{"formula": "AuCuZn2", "sg": "Pmmn, no. 59", "xc": "r2SCAN", "unit cell dimension a [angstrom]": 4.408, "unit-cell edge length b [angstrom]": 5.581, "cell length c [angstrom]": 4.583, "mass per unit volume [g/cc]": 11.53, "average nearest-neighbor distance [angstrom]": 2.665, "minimum interatomic distance [angstrom]": 2.665}
{"formula": "Al2AsSb", "sg": "Pmc21", "xc": "optB88-vdW", "remark": "without LO-TO splitting", "highest optical phonon frequency at Γ [cm^-1]": 339}
{"formula": "D022 TaAl3", "case": "Na at the Ta position, site fraction 1/9", "xc": "r2SCAN", "electronic density of states near the Fermi level (within about 0.4 eV) [states/eV per atom]": 0.194}
{"formula": "ordered Mg0.25Hg0.25Zn0.5Te0.5Se0.5", "sg": "P1, no. 1", "xc": "HSE06", "mass per unit volume [g/cc]": 5.625, "average nearest-neighbor distance [angstrom]": 2.568, "unit cell dimension a [angstrom]": 6.120, "unit-cell edge length b [angstrom]": 6.128, "cell length c [angstrom]": 7.408, "average distance from Te to its 4 nearest neighbors [angstrom]": 2.728}
{"formula": "ScInN2", "sg": "Pmc21", "xc": "PBEsol", "bulk modulus [GPa]": 139}
{"formula": "TiRuNiAl", "sg": "F-43m", "case": "Mn substituting for Ni, 1 in 8", "xc": "PBEsol", "electronic density of states near the Fermi level (within about 0.4 eV) [states/eV per atom]": 0.583}
{"formula": "VRh4Pt4 (110) surface", "sg": "I4/mmm, no. 139", "case": "11.5 Å thick layer", "xc": "PBEsol", "electronic density of states near the Fermi level (within about 0.2 eV) [states/eV per atom]": 1.030}
{"formula": "ordered NaNbSe1.5Te0.5", "sg": "Cm, no. 8", "xc": "SevenNet-l3i5 (machine-learned potential)", "average volume per atom [Å^3/atom]": 22.2}
{"formula": "Ta5W2 (0001) surface", "sg": "R-3m, no. 166", "case": "13.0 Å thick layer", "xc": "r²SCAN+rVV10", "surface energy [J/m2]": 3.77}
{"formula": "BaSr3Cu2", "sg": "C2/m", "case": "(110) surface, 4.2 Å film", "xc": "HSE06", "electronic density of states near the Fermi level (within about 0.2 eV) [states/eV per atom]": 0.719}
{"formula": "Cs2ThI6", "sg": "P-3m1", "case": "(10-10) surface, 21.7 Å film", "xc": "HISS+SOC", "conduction band minimum below the vacuum level [eV]": 2.17}
{"formula": "ScAg2Zn", "sg": "P4mm", "case": "(110) surface, 11.7 Å film", "xc": "PET-OMAD-S (machine-learned potential)", "surface energy [J/m2]": 1.10}
{"formula": "Hf4InSn", "sg": "P4/mcc, no. 124", "xc": "SevenNet-0 (machine-learned potential)", "formation energy per atom [eV atom⁻¹]": -0.14}
{"formula": "MgRuNiGa", "sg": "F-43m, no. 216", "xc": "mBEEF", "electronic density of states near the Fermi level (within about 0.4 eV) [states/eV per atom]": 0.388}
{"formula": "SrTaIr (100) surface", "sg": "P4/nmm, no. 129", "case": "9.0 Å thick layer", "xc": "r2SCAN", "electronic density of states near the Fermi level (within about 0.2 eV) [states/eV per atom]": 1.175}
{"formula": "Ti4VCrN6", "sg": "C2/m, no. 12", "case": "neutral Ti vacancy defect (site 2 of 2), 24-atom supercell, elemental reference states", "xc": "SevenNet-0 (machine-learned potential)", "formation energy [eV]": 3.48}
{"formula": "Ru2CoAl3", "sg": "P-3m1", "xc": "r2SCAN", "average volume per atom [Å^3/atom]": 12.7}
{"formula": "NaO", "sg": "Cmce, no. 64", "case": "neutral F in an interstitial position, 32 atoms/cell", "xc": "PBEsol", "theoretical maximum bandgap in the neighbourhood of the Fermi energy [eV]": 2.572, "theoretical highest occupied to lowest unoccupied eigenvalue gap [eV]": 0.000}
{"formula": "Mg3RhCu2In3", "sg": "P-62m, no. 189", "xc": "r2SCAN", "average volume per atom [Å^3/atom]": 17.9}
{"formula": "Al3Sc6InGa2N12", "sg": "P-1, no. 2", "xc": "PBEsol", "remark": "doubtful", "average electron effective mass [m_0]": 0.44}
{"formula": "Bi2Ge2O7", "sg": "C2/m, no. 12", "xc": "PBEsol", "minimum optical phonon frequency ω_min at the Γ point (imaginary modes negative) [cm^-1]": 18.52}
{"formula": "Cs2LiPO4", "sg": "Cmc2_1, no. 36", "case": "neutral H in an interstitial position, 32-atom supercell, elemental reference states", "xc": "PBEsol", "remark": "doubtful: the cell's symmetry or starting geometry may have kept it from a lower structure", "formation energy [eV]": 3.10}
{"formula": "Li4Ca3Si2N6", "sg": "C2/m, no. 12", "xc": "MGGAC", "theoretical maximum bandgap in the neighbourhood of the Fermi energy [eV]": 3.055, "theoretical highest occupied to lowest unoccupied eigenvalue gap [eV]": 3.055}
{"formula": "HfNb2VN4 (11-20) surface", "sg": "P3m1, no. 156", "case": "7.4 Å thick layer", "xc": "r2SCAN", "remark": "doubtful", "WF [eV]": 3.74}
{"formula": "VW4Si3", "sg": "I4/mcm", "case": "(101) surface, 10.7 Å film", "xc": "HSE12s", "remark": "doubtful: it includes the strain energy of another functional's geometry", "surface energy [J/m2]": 2.67}
{"formula": "Sr3Pt4Al4", "sg": "I-42m, no. 121", "case": "neutral Pt interstitial, 33-atom supercell, elemental reference states", "xc": "PBEsol", "formation energy [eV]": 0.34}
{"formula": "Ni3Ti-type TiPd3", "case": "Co at the Pd position (site 1 of 2), site fraction 1/36", "xc": "r2SCAN", "unit cell dimension a [angstrom]": 5.498, "cell length c [angstrom]": 8.958, "average distance from the impurity site to the 12 nearest atoms [angstrom]": 2.689, "per-atom volume change ΔV/V0 [%]": -0.626}
{"formula": "CaCuZnAl", "sg": "R3m", "case": "(11-20) surface, 8.5 Å film", "xc": "MS-PBEl", "electronic density of states near the Fermi level (within about 0.2 eV) [states/eV per atom]": 0.472}
{"formula": "L12 ZnPt3", "xc": "PBEsol", "polycrystalline Poisson's ratio ν (Hill average)": 0.345, "longitudinal sound speed in the polycrystalline material [km/s]": 4.403, "transverse acoustic velocity vT in polycrystalline form [km/s]": 2.139, "Debye characteristic temperature from elastic data [K]": 293.1}
{"formula": "BaIn3Bi2", "sg": "C2/m, no. 12", "xc": "PET-OMat-S (machine-learned potential)", "formation energy per atom [eV atom⁻¹]": -0.29}
{"formula": "Ga2AlAs3 (100) surface", "sg": "C2, no. 5", "case": "6.0 Å thick layer", "xc": "PBEsol+D3", "remark": "doubtful: it includes the strain energy of another functional's geometry", "surface energy [J/m2]": 1.01}
{"formula": "NaTaN2", "sg": "I-42d, no. 122", "case": "neutral Ta interstitial, 32 atoms/cell", "xc": "r2SCAN", "largest displacement of a host atom [angstrom]": 1.052}